{"formula": "w-aluminum nitride", "case": "Ge substitutional on N (Ge_N), charge 0, spin 1/2, about C1 symmetry, nucleus: Al with 3 N at 1.85 to 1.88 Å and 1 Ge at 2.28 Å, 2.28 Å from the atom with the most spin", "xc": "r2SCAN on HSE06 geometries", "e²qQ/h of ²⁷Al [MHz]": 6.57, "Voronoi atomic spin population ρ [electrons]": 0.119}
{"formula": "Si dangling bond back-bonded to three Si atoms near the HfSiO₄/Si(001) interface", "case": "0.7 Å below the upper HfSiO₄/Si(001) interface (interface 1), in the Si", "xc": "HSE06 hybrid DFT", "remark": "one site in one model; this method failed its lab check", "vertical CTL (0 → -1) referenced to the Si VBM [eV]": 1.23, "Franck-Condon shift in the final state of the 0 → -1 charge transition [eV]": 0.30, "vertical CTL (-1 → 0) referenced to the Si VBM [eV]": 0.50, "Franck-Condon shift in the final state of the -1 → 0 charge transition [eV]": 0.43, "configuration coordinate displacement ΔQ for the 0/-1 transition [amu^½ Å]": 3.1}
{"formula": "bare tungsten(110)", "case": "reaction HfCp(NMe2)3 → C11H22HfN3* + H* (by C-H scission; HfCp(NMe2)3 = (cyclopentadienyl)tris(dimethylamido)hafnium) at a full inhibitor layer of aniline (bound by aniline → C6H6N* + ½ H2; 2.0 per nm²), surface cell area 1.48 nm²", "xc": "rev-vdW-DF2//r2SCAN+rVV10", "remark": "not checked against measurements", "E_TS − E(separated reactants) [eV]": -0.27, "TS energy on the inhibited surface relative to that on the uninhibited surface, each at its best site [eV]": 2.40, "energy change of reaction from isolated reactants to adsorbed products [eV]": -0.93}
{"formula": "hydroxylated α-cristobalite SiO₂(101) (single silanols, 4.9 OH/nm²)", "case": "Ga atom (bonded to 3 N, and to O of the surface) of intact adsorbed Ga(NMe2)3, 0.61 nm⁻² coverage", "xc": "PBEsol ΔSCF on r2SCAN+rVV10 geometries", "remark": "its lab check passed, but had no case like this; its calibration, in a metal, may not carry over; at best metastable, as a reacted form is lower", "Ga 2p3/2 binding energy (referenced to the vacuum level of the adsorbate-free surface, calibrated to one measured line) [eV]": 1123.03}
{"formula": "Te-doped Si (Fd-3m, 3.12 at.% substitutional Te, 1.5×10²¹ cm⁻³)", "case": "without spin-orbit coupling, periodic arrangement of neutral dopant atoms, undoped bulk r2SCAN cell dimensions", "xc": "HSE06 on r2SCAN geometries", "remark": "not checked against measurements", "ε_F − ε_c for the undoped host with a jellium background at matched electron concentration [eV]": 0.551}
{"formula": "H at the coincidence interface of Mo(110) with Ti(0001)", "case": "one solute atom per 1.05 nm², matched at 15:14 surface cells, rotated by 0.4°, Ti strained by 1.4% and -0.6%", "xc": "DFT (PBEsol)", "remark": "not checked against measurements; an idealized interface, with no sites tried inside the Ti; the partner has distorted", "impurity segregation energy at the preferred site with respect to an interstitial position in bulk Mo (negative = exothermic) [eV]": -1.29}
{"formula": "polar orthorhombic hafnium oxide", "sg": "#29", "case": "O vacancy (V_O), lowest-energy configuration for each charge state", "xc": "DD-r2SCAN", "remark": "not checked against measurements", "lowest principal elastic dipole moment at charge 0 (positive sign: defect expands the lattice) [eV]": -4.9, "middle principal value of the elastic dipole tensor P_ij at q = 0 (positive = expands the crystal) [eV]": -2.8, "maximum eigenvalue of the elastic dipole tensor P_ij for q = 0 (positive = expansive) [eV]": -0.8}
{"formula": "diamond cubic silicon", "sg": "#227", "case": "Al–vacancy complex (Al_Si–V_Si), defect charge -1, electronic spin 1, close to trigonal D_3d symmetry", "xc": "PBEsol on HSE06 geometries", "remark": "the ground state is unsure", "combined contribution of all aluminum atoms to the net spin magnetisation [electrons]": 0.06, "combined contribution of all silicon atoms to the net spin magnetisation [electrons]": 1.94}